Computed values

gaseous C2F5Cl, name: chloropentafluoroethane
functional: G0W0@ωB97X-D3(BJ)//ωB97X-D3(BJ)
remark: not checked against measurements
binding energy of occupied level 9, counted from the highest, with levels of like energy grouped: 20.4 eV
binding energy of occupied level 10, counted from the highest, with levels of like energy grouped: 21.3 eV
binding energy of occupied level 11, counted from the highest, with levels of like energy grouped: 21.6 eV
binding energy of occupied level 12, counted from the highest, with levels of like energy grouped: 23.3 eV
binding energy of occupied level 13, counted from the highest, with levels of like energy grouped: 25.6 eV
binding energy of occupied level 14, counted from the highest, with levels of like energy grouped: 27.7 eV

gaseous Ge(OH)4, name: tetrahydroxygermane
functional: G0W0@ωB97X-D3(BJ)//ωB97X-D3(BJ)
remark: not checked against measurements
binding energy of occupied level 9, counted from the highest, with levels of like energy grouped: 31.2 eV
binding energy of occupied level 10, counted from the highest, with levels of like energy grouped: 32.2 eV